Ca2Ag3RuO6 in C2/m, no. 12 by r²SCAN -> elastic stiffness constant C46 -1.9 GPa
SrZnF6 in P-1, no. 2 by r²SCAN -> elastic stiffness constant C45 -4.2 GPa, elastic stiffness constant C46 -4.9 GPa, elastic stiffness constant C56 -10.9 GPa
Ti2Ni2Au in P4/mbm by r²SCAN -> elastic stiffness constant C11 300 GPa, elastic stiffness constant C12 122 GPa, elastic stiffness constant C13 129 GPa, elastic stiffness constant C33 254 GPa, elastic stiffness constant C44 72.0 GPa, elastic stiffness constant C66 92.7 GPa
Ti4TaCo5 in P4/mmm, no. 123 by r²SCAN -> elastic stiffness constant C11 282 GPa, elastic stiffness constant C12 108 GPa, elastic stiffness constant C13 118 GPa, elastic stiffness constant C33 278 GPa, elastic stiffness constant C44 91.7 GPa, elastic stiffness constant C66 88.2 GPa